Simulation summary

Calculations on a H–Ga defect pair (Hᵢ–Ga_Si) in alpha-quartz silica (charge -1, spin 1/2, about C1 symmetry, nucleus: O with 2 Si at 1.61 to 1.62 Å, 3.27 Å from the atom with the most spin) with HSE06 (remark: this charge is never the stable one) yield a principal component of A(¹⁷O) with the smallest absolute value of -13.4 MHz, a ¹⁷O A-tensor eigenvalue of intermediate magnitude of -13.5 MHz, a ¹⁷O A-tensor eigenvalue of largest magnitude of -18.2 MHz and a core-polarization contribution to the ¹⁷O isotropic hyperfine coupling constant of 0.81 MHz.
With HSE06, we obtain for interstitial Mo in monoclinic HfO2 [P21/c] (charge -1, spin 1/2, about C1 symmetry, nucleus: O with 4 Hf at 2.12 to 2.33 Å and 1 Mo at 2.36 Å, 2.36 Å from the atom with the most spin) a principal component of A(¹⁷O) with the smallest absolute value of -13.0 MHz, a ¹⁷O A-tensor eigenvalue of intermediate magnitude of -15.2 MHz, a ¹⁷O A-tensor eigenvalue of largest magnitude of -17.2 MHz and a core-polarization contribution to the ¹⁷O isotropic hyperfine coupling constant of 1.31 MHz.